{"compound": "Sc4BiAs2", "space_group": "P21/m", "system": "Sb substituting for Bi, 1 in 4", "method": "PBEsol", "substitution energy [eV]": -0.49}
{"compound": "hexagonal Ca2PdCuP2", "space_group": "No. 187", "system": "Ag_Pd center, sublattice concentration 1/4", "method": "r²SCAN", "substitution energy [eV]": 0.95}
{"compound": "In3Ga2As2Sb3", "space_group": "C2", "system": "Se substituting for As (next to 4 In), 1 in 6", "method": "r²SCAN+SOC", "remark": "doubtful: it includes the strain energy of another functional's geometry", "substitution energy [eV]": 0.05}
{"compound": "cubic CaZnSn", "space_group": "No. 216", "system": "Cd_Sn center, sublattice concentration 1/8", "method": "r²SCAN+SOC", "substitution energy [eV]": 1.20}
{"compound": "tetragonal LaSc5Al4", "space_group": "No. 123", "system": "Sr_La center, sublattice concentration 1/4", "method": "HSE06", "substitution energy [eV]": 1.01}
{"compound": "trigonal TaMoSSe3", "space_group": "No. 156", "system": "P_S center (next to 3 Mo), sublattice concentration 1/6", "method": "r²SCAN", "remark": "doubtful: it includes the strain energy of another functional's geometry", "substitution energy [eV]": 1.60}
{"compound": "orthorhombic GdNiO3", "system": "N_O center (4-fold site), sublattice concentration 1/24", "method": "PBEsol", "substitution energy [eV]": 3.81}
{"compound": "Na2PdH4", "space_group": "I4/mmm", "system": "Fe substituting for Pd, 1 in 4", "method": "PBEsol", "remark": "doubtful: the run may have ended in a false, metastable or unconverged electronic or spin state", "substitution energy [eV]": 2.63}
{"compound": "tetragonal Mg3Cd2ZnTe6", "space_group": "No. 115", "system": "As_Te center (site 2 of 3), sublattice concentration 1/24", "method": "r²SCAN", "substitution energy [eV]": 1.88}
{"compound": "tetragonal Ag2HgSnTe4", "space_group": "No. 121", "system": "Cd_Hg center, sublattice concentration 1/4", "method": "r²SCAN", "substitution energy [eV]": -0.70}
{"compound": "hexagonal Mg14CuBi", "space_group": "No. 187", "system": "Mn_Mg center (next to 12 Mg), sublattice concentration 1/28", "method": "HSE06", "substitution energy [eV]": 0.18}
{"compound": "orthorhombic Hf2Zn3Ga", "space_group": "No. 69", "system": "Al_Zn center (site 2 of 2), sublattice concentration 1/18", "method": "r²SCAN+SOC", "remark": "doubtful: it includes the strain energy of another functional's geometry", "substitution energy [eV]": -0.30}
{"compound": "hexagonal Ba3ZrRu2O9", "space_group": "No. 194", "system": "Ag_Ru center, sublattice concentration 1/4", "method": "HSE06", "substitution energy [eV]": 4.26}
{"compound": "monoclinic Ba2GeSe4", "space_group": "No. 11", "system": "Te_Se center (site 2 of 3), sublattice concentration 1/16", "method": "HSE06", "remark": "doubtful: it includes the strain energy of another functional's geometry", "substitution energy [eV]": 0.53}
{"compound": "K4MgCdSn2", "space_group": "P-6m2", "system": "Rb substituting for K (next to 4 K, 3 Mg and 4 Sn), 1 in 16", "method": "r²SCAN", "substitution energy [eV]": 0.12}
{"compound": "trigonal NiAgCu2Al6", "space_group": "No. 156", "system": "Au_Ni center, sublattice concentration 1/4", "method": "PBEsol", "substitution energy [eV]": 1.02}